Computed values

## amorphous In-Ga-Zn oxide (In:Ga:Zn = 3:1:2), hydroxyl's O at an O vacancy holding two H (charge +2)
LAK on r2SCAN geometries results
remark: such values missed their lab check; a learned potential made the glass; some sites include a lasting rearrangement of the glass
size of the quadrupole coupling C_Q of ¹⁷O (mean over 5 sites): 5.30 MHz
size of the quadrupole coupling C_Q of ¹⁷O (lowest of 5 sites): 3.50 MHz
size of the quadrupole coupling C_Q of ¹⁷O (highest of 5 sites): 6.90 MHz
scatter (1σ) of the size of the quadrupole coupling C_Q of ¹⁷O (over 5 sites): 1.33 MHz

## a-GaZnO (Ga:Zn = 1:5), O atom (of those within 4 Å) whose 1s level changes most at an O vacancy (charge +2)
DFT-r2SCAN results
remark: such values missed their lab check; a learned potential made the glass; some sites include a lasting rearrangement of the glass
size of the quadrupole coupling C_Q of ¹⁷O (mean over 8 sites): 3.26 MHz
size of the quadrupole coupling C_Q of ¹⁷O (lowest of 8 sites): 1.63 MHz
size of the quadrupole coupling C_Q of ¹⁷O (highest of 8 sites): 5.10 MHz
scatter (1σ) of the size of the quadrupole coupling C_Q of ¹⁷O (over 8 sites): 1.29 MHz

## a-GaZnO (Ga:Zn = 1:2), O atom (of those within 4 Å) whose 1s level changes most at an O vacancy (charge 0)
LAK on r2SCAN geometries results
remark: such values missed their lab check; a learned potential made the glass; some sites include a lasting rearrangement of the glass
size of the quadrupole coupling C_Q of ¹⁷O (mean over 7 sites): 3.70 MHz
size of the quadrupole coupling C_Q of ¹⁷O (lowest of 7 sites): 2.50 MHz
size of the quadrupole coupling C_Q of ¹⁷O (highest of 7 sites): 5.25 MHz
scatter (1σ) of the size of the quadrupole coupling C_Q of ¹⁷O (over 7 sites): 0.96 MHz

## amorphous In-Ga-Zn-O (In:Ga:Zn = 10:1:1), hydroxyl's O at an O vacancy holding two H (charge +2)
DFT-r2SCAN results
remark: such values missed their lab check; a learned potential made the glass
size of the quadrupole coupling C_Q of ¹⁷O (mean over 4 sites): 5.20 MHz
size of the quadrupole coupling C_Q of ¹⁷O (lowest of 4 sites): 2.39 MHz
size of the quadrupole coupling C_Q of ¹⁷O (highest of 4 sites): 6.86 MHz
scatter (1σ) of the size of the quadrupole coupling C_Q of ¹⁷O (over 4 sites): 2.03 MHz

## low-density amorphous InGaZnO4 (5.53 g/cm³), hydroxyl's O at interstitial H (charge +1)
DFT-r2SCAN results
remark: such values missed their lab check; a learned potential made the glass; some sites aren't minima in HSE06; some sites include a lasting rearrangement of the glass
size of the quadrupole coupling C_Q of ¹⁷O (mean over 32 sites): 5.93 MHz
size of the quadrupole coupling C_Q of ¹⁷O (lowest of 32 sites): 3.21 MHz
size of the quadrupole coupling C_Q of ¹⁷O (highest of 32 sites): 7.44 MHz
scatter (1σ) of the size of the quadrupole coupling C_Q of ¹⁷O (over 32 sites): 0.97 MHz
size of the quadrupole coupling C_Q of ¹⁷O (mean over the 5 sites where it's bonded to 1 Ga and 2 Zn): 6.05 MHz
size of the quadrupole coupling C_Q of ¹⁷O (mean over the 4 sites where it's bonded to 2 In): 6.27 MHz

## amorphous In-Ga oxide (In:Ga = 3:1), hydroxyl's O at interstitial H (charge +1)
DFT-r2SCAN results
remark: such values missed their lab check; a learned potential made the glass; some sites aren't minima in HSE06; some sites include a lasting rearrangement of the glass
size of the quadrupole coupling C_Q of ¹⁷O (mean over 16 sites): 5.24 MHz
size of the quadrupole coupling C_Q of ¹⁷O (lowest of 16 sites): 3.79 MHz
size of the quadrupole coupling C_Q of ¹⁷O (highest of 16 sites): 6.87 MHz
scatter (1σ) of the size of the quadrupole coupling C_Q of ¹⁷O (over 16 sites): 1.01 MHz
size of the quadrupole coupling C_Q of ¹⁷O (mean over the 4 sites where it's bonded to 2 In and 1 Ga): 4.81 MHz
size of the quadrupole coupling C_Q of ¹⁷O (mean over the 9 sites where it's bonded to 3 In): 5.01 MHz

## a-InZnO (In:Zn = 1:1), hydroxyl's O at interstitial H (charge +1)
LAK on r2SCAN geometries results
remark: such values missed their lab check; a learned potential made the glass; some sites aren't minima in HSE06; most sites include a lasting rearrangement of the glass
size of the quadrupole coupling C_Q of ¹⁷O (mean over 15 sites): 4.79 MHz
size of the quadrupole coupling C_Q of ¹⁷O (lowest of 15 sites): 2.12 MHz
size of the quadrupole coupling C_Q of ¹⁷O (highest of 15 sites): 7.21 MHz
scatter (1σ) of the size of the quadrupole coupling C_Q of ¹⁷O (over 15 sites): 1.53 MHz
size of the quadrupole coupling C_Q of ¹⁷O (mean over the 5 sites where it's bonded to 2 In and 1 Zn): 4.37 MHz
size of the quadrupole coupling C_Q of ¹⁷O (mean over the 4 sites where it's bonded to 3 In): 5.06 MHz

## amorphous In-Ga-Zn-O (In:Ga:Zn = 1:3:2), O atom (of those within 4 Å) whose 1s level changes most at interstitial H (charge -1)
LAK on r2SCAN geometries results
remark: such values missed their lab check; a learned potential made the glass; some sites aren't minima in HSE06; some sites include a lasting rearrangement of the glass; most sites probably have a lower form
size of the quadrupole coupling C_Q of ¹⁷O (mean over the 3 sites where it's bonded to 1 In, 1 Ga and 2 Zn): 2.78 MHz